crystal & space group & case & measured & method & remark & result \\
\hline
MnCo₄Ni₃ & P-4m2, tetragonal & - & - & GGA-PBEsol & - & lattice parameter a 3.490 Å; unit-cell edge length c 6.943 Å; mass density 9.168 g/cm³; average nearest-neighbor distance 2.441 Å; distance from cobalt to the closest atom in its first coordination shell 2.430 Å; longest center-to-vertex distance in the Co coordination polyhedron 2.492 Å \\
NiCu₄ & R-3m, rhombohedral & - & - & PET-OMat-S (machine-learned potential) & - & lowest optical phonon frequency at Γ (imaginary shown as negative) 69.78 cm-1 \\
Sn8S7Se & Fmm2 & - & - & rev-vdW-DF2 & - & mass density 5.297 g/cm³; average nearest-neighbor distance 2.619 Å; lattice parameter a 8.241 Å; lattice parameter b 8.260 Å; unit-cell edge length c 23.08 Å; average Sn-site bond length (5 nearest neighbors) 2.868 Å \\
GeBi₂Te₄ & - & two-dimensional (2D) nanosheet & - & MS2 & - & calculated minimum direct band gap 1.215 eV \\
AgLaNb2O7 & I-4m2 & at 2.5 GPa & - & HSE06+D3(BJ)-ATM & - & calculated minimum direct band gap 2.169 eV \\
PbTaCSn & R3m, rhombohedral & - & - & rVV10 & - & E_form 0.29 eV/atom \\
Ga3PAs2 & Imm2 & - & - & GGA-PBEsol & doubtful: it includes the strain energy of another functional's geometry & E_form -0.34 eV/atom \\
TaVCN & P3m1, trigonal & - & - & GGA-PBEsol & - & average volume per atom 10.0 Å³/atom \\
B2 TiRu & Pm-3m, cubic & uniaxial [110] strain of -1.2% & - & GGA-PBE & - & density of states N(E) averaged over approximately E_F ± 0.2 eV 0.257 states/eV per atom; average Fermi velocity 7.083 10⁵ m/s; total energy per atom referenced to zero strain 1.810 meV per atom; uniaxial stress σ (positive in tension) -3.034 GPa \\
HfCrN₂ & P-6, hexagonal & - & - & PET-OMat-S (machine-learned potential) & not the ground state; without LO-TO splitting & highest phonon wavenumber at q = 0 (without LO–TO splitting) 696 cm-1 \\
TaMoCo₆ & P4/mmm, tetragonal & at a pressure of 7.5 GPa & - & PET-OMat-S (machine-learned potential) & - & average volume per atom 11.4 Å³/atom \\
Ba₂CaSn₃O₉ & P4/mmm, tetragonal & in the unit cell of Ba₂CaTi₃O₉ & - & GGA-PBE & - & effective mass of electrons 0.24 m0 \\
GaAlO₃ & Cm, monoclinic & +1.6% biaxial strain parallel to (001) & - & PET-MAD-S 1.6 (machine-learned potential) & - & average volume per atom 10.2 Å³/atom \\
YSc2GaN4 & I4/mmm & - & - & HSE & - & calculated band-gap energy 1.58 eV \\
NaAgIn₂S₄ & C2/m, monoclinic & - & - & GGA-PBEsol & - & effective mass of electrons 0.15 m0 \\
CaSrNF & R3m, rhombohedral & - & - & SevenNet-0 (machine-learned potential) & - & K_0 59 GPa \\
W₂Mo₂Se₇Te & Cm, monoclinic & - & - & r2SCAN+rVV10 & - & distance from selenium to the closest atom in its first coordination shell 2.519 Å; longest center-to-vertex distance in the Se coordination polyhedron 2.541 Å \\
Ta₂VNb₃C₆ & C2/m, monoclinic & +2.25% biaxial strain parallel to (100), zero out-of-plane strain & - & PET-OMAD-S (machine-learned potential) & - & total energy per atom referenced to zero strain 22.55 meV per atom; mean biaxial stress (tension positive) 14.18 GPa \\
Sr2HfNbO6 & P4/mmm & - & - & GGA-PBEsol & - & density of states N(E) averaged over approximately E_F ± 0.2 eV 0.226 states/eV per atom \\
Na2H2OS & Pm & - & - & GGA-PBEsol & - & effective mass of electrons 0.39 m0 \\
Cs₂GeI₆ & Fm-3m, cubic & - & - & GGA-PBEsol & - & average volume per atom 40.4 Å³/atom \\
Pb3C2Ge & I-4m2 & - & - & r²SCAN & - & E_form 0.71 eV/atom \\
LaAuAl & P6₃/mmc, hexagonal & - & - & SevenNet-l3i5 (machine-learned potential) & - & shear modulus (VRH average) 19.49 GPa; E_VRH 52.84 GPa; Poisson's ratio (Hill) 0.356; longitudinal acoustic velocity (polycrystalline average) 3.278 km/s; shear sound speed (polycrystalline) 1.552 km/s; Debye temperature from elastic wave velocities 178.2 K \\
BN (boron nitride) & F-43m, cubic & - & formation enthalpy = -266.1 kJ/mol (cubic (c-BN), 298 K) & GGA-PBEsol & - & E_form -1.36 eV/atom \\